Simulation summary

Q: What does r2SCAN meta-GGA give for K5Ti3ON5 in C2?
A: The magnetization M is 0.00 μ_B/atom.

Q: What does r2SCAN meta-GGA give for NbAl12 in R-3?
A: The magnetization M is 0.00 μ_B/atom.

Task: estimate the r2SCAN meta-GGA result for SnB3O6 in R3.
Answer: magnetization M 0.00 μ_B/atom

Task: estimate the r2SCAN meta-GGA result for Ba4ZrO6 in R-3c.
Answer: magnetization M 0.00 μ_B/atom

Task: estimate the r²SCAN+rVV10 result for Li3TlGa2O6 in Pmc21.
Answer: magnetization M 0.00 μ_B/atom

Q: What does r2SCAN meta-GGA give for Ta5Ir31Pd4 in P-6m2?
A: The magnetization M is 0.00 μ_B/atom.

Task: estimate the r2SCAN meta-GGA result for BaSi6ON8 in Imm2.
Answer: magnetization M 0.00 μ_B/atom

Task: estimate the r²SCAN+rVV10 result for InAlWO6 in P321.
Answer: magnetization M 0.00 μ_B/atom

Q: What does r2SCAN meta-GGA give for UB6O12 in P21/c?
A: The magnetization M is 0.00 μ_B/atom.

Task: estimate the r2SCAN meta-GGA result for Na2Si5O11 in Cmc21.
Answer: magnetization M 0.00 μ_B/atom

Task: estimate the r²SCAN+rVV10 result for YGaSe2 in R-3m.
Answer: magnetization M 0.00 μ_B/atom

Q: What does r2SCAN meta-GGA give for C15 HfZn2 in Fd-3m?
A: The magnetization M is 0.34 μ_B/atom.